Calculated properties

Pd₂TlSe₃ (palladium thallium selenide) [P3̄m1, no. 164], Co_Pd center (6-fold site), 1 in 12 | r2SCAN meta-GGA | substitution energy 0.30 eV
ScV3B8 [P6/mmm], neutral B vacancy (site 1 of 2), 48-atom cell | r2SCAN meta-GGA | mean outward shift of the defect site's first shell of neighbours 0.027 Å | largest shift of a host atom 0.059 Å
Mn-Cu-In compound Mn₃CuIn₄ [I4/mmm, no. 139] | GGA-PBEsol (remark: not the ground state) | volume 16.5 Å³/atom
TiRh3 [Pm-3m], Bi substituting for Ti, 1 in 8 | HSE06 hybrid DFT | density of states within about 0.4 eV of the Fermi level 0.549 states/eV per atom